Simulation summary

r²SCAN+rVV10 run on Mo (110), bare, tricarbonyl(1,3-cyclohexadiene)ruthenium adsorbed, 1.12 nm² cell finished: shortest distance from the molecule's C to the surface's Mo = 2.16 angstrom, shortest distance from the molecule's O to the surface's Mo = 2.15 angstrom, max. Δd/d_0 of the molecule's C-O bonds on adsorption = 17 %, Q_Bader(adsorbate) = -2.99 e